Computed values

r2SCAN+rVV10 run on rubidium tungsten sulfide Rb2WS4 (space group Pnma), (001) facet finished: surface energy per unit area = 0.20 J/m²
r2SCAN+rVV10 run on MgRuSn4 intermetallic (space group I4/mcm), (001) facet finished: surface energy per unit area = 0.95 J/m²
DFT (r2SCAN) run on Zr3Fe4Sn4 intermetallic (space group Pnma), (111) facet finished: surface energy per unit area = 1.41 J/m²
r2SCAN+rVV10 run on potassium indium selenide KInSe2 (space group I-42d), (211) facet finished: surface energy per unit area = 0.49 J/m²
DFT (r2SCAN) run on Ba2Rh3Sn5 intermetallic (space group Ibam), (121) facet finished: surface energy per unit area = 0.80 J/m²
DFT (r2SCAN) run on MnIr2Ga4 intermetallic (space group R-3m), (01-18) facet finished: surface energy per unit area = 1.36 J/m²
r2SCAN+rVV10 run on As1 Cu3 Te4(213) surface (space group I-42m) finished: surface energy per unit area = 0.48 J/m²
r2SCAN+U run on silver manganese fluoride Ag2MnF6 (space group P-3), (01-12) facet finished: surface energy per unit area = 0.33 J/m²
r2SCAN+rVV10 run on zirconium tin boride Zr5Sn3B (space group P6_3/mcm), (0001) facet finished: surface energy per unit area = 1.89 J/m²
r2SCAN+rVV10 run on Na2PdS2 (space group Cmc21), (010) surface finished: surface energy per unit area = 0.70 J/m²
DFT (r2SCAN) run on tin germanide Sn3Ge (space group P-4m2), (101) facet finished: surface energy per unit area = 0.71 J/m²
r2SCAN+rVV10 run on Cd3 S1 Se2(10-12) surface (space group P3m1) finished: surface energy per unit area = 0.61 J/m²